Crystal & Symmetry & Functional & Remark & Result \\
\hline
Au3InMg5 & P6_3/mcm & DFT (r2SCAN) & metallic, and in good metals electrons carry most of the heat & K/μ 4.09; vl 3.45 km/s; shear sound velocity 1.48 km/s; average speed of sound 1.67 km/s; θD 187 K; minimum lattice contribution to the thermal conductivity 0.50 W/m-K \\
Co3Li3MnO8 & C2/m & hybrid DFT (HSE06) & - & theoretical energy band gap 3.09 eV \\
Y2IrPdIn4 & Amm2 & DFT (r2SCAN) & - & unscreened plasma frequency 3.87 eV; RMS Fermi velocity 4.92 ×10⁵ m/s; λ × ρ0 17.2 ×10⁻¹⁶ Ω m²; ħω_p,min 3.44 eV; maximum plasma energy ħω_p 4.32 eV; electrical resistivity times electron mean free path (ρ·λ) for transport along the best axis 14.9 ×10⁻¹⁶ Ω m² \\
BaSn4Zn & Cmcm & DFT (r2SCAN) & - & principal EFG component Vzz at the Ba site -2.22 ×10²¹ V/m²; electric field gradient asymmetry η at the barium nucleus 0.30; magnitude of CQ(Ba) 12.6 MHz; highest nuclear quadrupole resonance frequency of barium 6.42 MHz; principal EFG component Vzz at the Zn site 1.77 ×10²¹ V/m²; electric field gradient asymmetry η at the zinc nucleus 0.94 \\
CHf2Mn2Si2 & C2/m & DFT (r2SCAN) & - & shortest Mn–C distance 1.83 angstrom; shortest Mn–Si distance 2.29 angstrom; shortest Hf–C distance 2.39 angstrom \\
Sb3Sc4Se & Pmm2 & DFT (r2SCAN) & - & B0 72 GPa \\
Cr4GaC2S & P-6m2 & DFT (r2SCAN) & - & highest spin moment in any atom-centred sphere 2.14 μB; E(best non-AM order) − E(best AM order) -26 meV per magnetic atom \\
C9H12CuN2O7 & P-1 & r2SCAN+rVV10 & - & enthalpy of formation -0.57 eV/atom \\